DFT-PBEsol run on C-type gadolinium sesquioxide, Ru atom occupying a Gd lattice site (Ru_Gd) (site 1 of 2), 1 out of 16 finished: M_tot per cell = 106 μB, maximum site-projected spin moment = 6.847 μB
hybrid DFT (HSE06) run on monoclinic SnAu2Cs2S4 [C2/c], Ga atom occupying a Sn lattice site (Ga_Sn), 1 out of 4 finished: cell length a = 6.183 Å, unit-cell edge length b = 25.88 Å, c = 7.965 Å, average nearest-neighbor distance at the 4-coordinate dopant site = 2.296 Å, change in average atomic volume = 0.053 %
DFT (r2SCAN) run on rhombohedral ZnHgCd3S5 [R3m] finished: electron band mass = 0.13 m0
rMS-RPBEl run on CuBC4N4 [P-43m], Nb substituting for Cu, 1 in 4 finished: calculated largest energy gap near the Fermi level = 1.311 eV, calculated HOMO-LUMO energy gap ΔE_HL = 1.133 eV
HLE17 run on monoclinic lanthanum monosilicate, Sr atom occupying a La lattice site (Sr_La) (7-fold site), 1 out of 8 finished: M_tot per cell = 1.007 μB, maximum site-projected spin moment = 0.687 μB
N12-SX run on delafossite CuInO2 [R-3m] finished: calculated largest energy gap near the Fermi level = 1.730 eV, calculated HOMO-LUMO energy gap ΔE_HL = 1.730 eV
hybrid DFT (HSE06) run on Zr2PdAl, (110) film, about 11 Å thick, with Ga for the outermost Al finished: calculated energy gap = 0.0 eV
DFT (r2SCAN) run on orthorhombic CuSrS2 [Cmcm], (001)-oriented surface, slab thickness = 6.8 Å finished: mean nearest-neighbour distance = 2.408 Å, slab thickness between the outermost nuclei = 4.632 Å, shortest interatomic distance d_min = 2.186 Å